formula & space group & system & functional & result \\
\hline
orthorhombic Co$_2$RuV$_3$Si$_3$ & Imm2, no. 44 & +1.2% biaxial strain in the (001) plane & DFT (PBEsol) & d$_{max}$ from Ru to its first coordination shell 2.511 angstrom; relative change in the (001) interplanar spacing -1.153 % \\
orthorhombic Ru$_2$LaKO$_6$ & Amm2, no. 38 & - & DFT (PBEsol) & d$_{max}$ from Ru to its first coordination shell 2.056 angstrom \\
RuMnO4 & Pmmm & -2% biaxial strain in the (001) plane & DFT (PBEsol) & d$_{max}$ from Ru to its first coordination shell 1.938 angstrom; relative change in the (001) interplanar spacing 1.151 % \\
orthorhombic TiRuS$_4$ & Cmmm, no. 65 & at 2.5 GPa & DFT (PBEsol) & d$_{max}$ from Ru to its first coordination shell 2.329 angstrom; relative volume change -2.024 % \\
monoclinic NiCo$_2$RuSi$_8$ & Cm, no. 8 & +2% uniaxial strain along [001] & DFT (PBEsol) & d$_{max}$ from Ru to its first coordination shell 2.452 angstrom; strain averaged over the two transverse directions -0.699 % \\
orthorhombic RuB$_4$ & Pnnm, no. 58 & - & DFT (PBE) & d$_{max}$ from Ru to its first coordination shell 2.356 angstrom \\
orthorhombic PtRuS$_4$ & Cmmm, no. 65 & - & DFT (PBEsol) & d$_{max}$ from Ru to its first coordination shell 2.330 angstrom \\